Calculated properties

monoclinic MoZrSe₂Te₂ [#10]
functional: r2SCAN+rVV10
heat of formation: -0.8 eV per atom

rhombohedral OsP₆O₁₂ [#148]
functional: r2SCAN+D3(BJ)
heat of formation: -1.5 eV per atom

hexagonal MnCaPH [#186]
functional: MS-B86bl
remark: not the ground state; doubtful: it relaxed to a cell whose proportions differ from the given one's by over 8%
density of states within about 0.2 eV of the Fermi energy: 0.224 states/eV per atom
spin polarisation in the vicinity of the Fermi level: -78.18 %
maximum atom-resolved spin moment: 4.268 Bohr magnetons

trigonal Al₃NiTi [#156]
functional: EAM (force field)
lowest zone-centre optic mode frequency (negative when imaginary): 100.5 1/cm